First-principles data

Calculations on Sn on Hf's site next to interstitial O in monoclinic HfO2 (space group P21/c) (charge +1, spin 1/2, about C1 symmetry, nucleus: Sn with 7 O at 2.03 to 2.40 Å, part of the defect, 2.84 Å from the atom with the most spin) with PBEsol on HSE06 geometries (remark: the isotropic part lacks core polarization) yield an isotropic component of the tin-119 hyperfine tensor of -62.3 MHz and an anisotropic ¹¹⁹Sn hyperfine coupling constant b (A∥ = a + 2b) of -8.08 MHz.

With PBEsol on HSE06 geometries, we obtain for N on O's site next to N on O's site in rutile SnO2 (space group P42/mnm) (charge -1, spin 1/2, about Cs symmetry, nucleus: Sn with 1 N at 2.02 Å and 5 O at 2.08 to 2.10 Å, 4.18 Å from the atom with the most spin, mean of 2 alike) (remark: the isotropic part lacks core polarization) an isotropic component of the tin-119 hyperfine tensor of 104 MHz and an anisotropic ¹¹⁹Sn hyperfine coupling constant b (A∥ = a + 2b) of 1.46 MHz.